Computed values

r2SCAN predicts that AgAlO2 (P2/m) has an energy relative to competing phases of 233 meV atom⁻¹. r2SCAN gives Mg2InO4 (P21/m) an average volume per atom of 11.6 A^3/atom. r2SCAN gives Sc3TiPd4Sb4 (P-43m) (remark: the magnetic order is undecided) a largest atomic magnetic moment of 0.91 Bohr magnetons, a saturation magnetic polarisation Js of 0.04 T, a magnitude of the spin polarisation of the Fermi-level density of states of 69 % and a ferromagnetic stabilization energy relative to the lowest competing magnetic order of 3 meV per magnetic atom. r2SCAN+U predicts that MnMo2O4 (Fd-3m) has a shear modulus of 38 GPa and a tensile modulus of 105 GPa.